compound	system	method	partial charge on Pd from IAO population analysis [e]	intrinsic atomic orbital charge on the ethylenediamine ligand [e]	total IAO partial charge of the H₂O ligand [e]	q_IAO(OH ligand) [e]	q_IAO(most positive H) [e]
[Pd(C₂H₈N₂)(OH)(H₂O)]+ (solvent: water)	square planar, singlet, ligand bound by 2 amine N; ligand, in any protonation state: ethylenediamine	ωB97M-V/SMD//B3LYP-D4 with no outer waters	0.90	0.60	0.16	-0.66	0.443